Calculations on Cd incorporated on the Ga sublattice (CdGa) in trigonal AgGaP$_{2}$Se$_{6}$ (P$\bar{3}$1c, No. 163) (1 of 4 replaced) with r2SCAN+D3(BJ) yield a lattice constant a of 6.383 Å, a lattice constant c of 13.36 Å, a mean distance from the doped site to its 6 nearest neighbours of 2.806 Å and a change in volume per atom of 0.557 %.